Formula  Symmetry  Functional  Remark  Net moment [μB per atom]  measured
Au<sub>4</sub>Sr<sub>3</sub>Si<sub>4</sub>  Immm  r2SCAN  -  0.0  -
GaAg<sub>2</sub>BSe<sub>4</sub>  I-4  HSEsol  -  0.0  -
BaCr2O4  Pmmn  r²SCAN+U  -  0.0  -
Sn<sub>2</sub>Ni<sub>3</sub>Li<sub>5</sub>O<sub>10</sub>  P1  r²SCAN+U  -  0.0  -
L21 AlCrCo<sub>2</sub>  -  r2SCAN  -  0.8  saturation moment per atom = 0.325 μB (approximate value, sample possibly site-disordered)
cadmium cyanamide (CdCN<sub>2</sub>)  R-3m  HSE06+D3  -  0.0  -
trirutile zinc antimonate  -  r2SCAN  -  0.0  -
Sn<sub>8</sub>Pb<sub>7</sub>AgTe<sub>16</sub>  P1  HSEsol  -  0.0  -
ThNiGe2  Cmcm  r2SCAN  -  0.0  -
Zn<sub>4</sub>Pt<sub>4</sub>Th<sub>3</sub>  Immm  r²SCAN+rVV10  -  0.0  -
Sn<sub>7</sub>Ag<sub>24</sub>Co  Imm2  r2SCAN  the magnetic order is undecided  0.1  -
Zr<sub>7</sub>Bi<sub>16</sub>SiO<sub>40</sub>  Cm  r2SCAN  -  0.0  -
Cr<sub>12</sub>PbBa<sub>17</sub>S<sub>36</sub>  C2  HSE06  the magnetic order is undecided  0.0  -
MnAg<sub>2</sub>F<sub>6</sub>  P-3m1  r2SCAN  -  0.0  -
InRb<sub>2</sub>Ge<sub>4</sub>As<sub>7</sub>  Cm  r2SCAN  -  0.0  -
Al<sub>2</sub>GeSe  I-42d  r2SCAN  -  0.0  -